| Compound | Symmetry | Case | Functional | Absolute Seebeck coefficient S(T = 900 K) at doping level N = 1e+18 cm⁻³ [μV K⁻¹] | Absolute Seebeck coefficient S(T = 900 K) at doping level N = 1e+19 cm⁻³ [μV K⁻¹] | Absolute Seebeck coefficient S(T = 900 K) at doping level N = 1e+20 cm⁻³ [μV K⁻¹] | Absolute Seebeck coefficient S(T = 900 K) at doping level N = 1e+21 cm⁻³ [μV K⁻¹] |
|---|---|---|---|---|---|---|---|
| MoGaO4F | P4/nmm, #129 | holes | r²SCAN with spin–orbit coupling | 777 | 579 | 382 | 197 |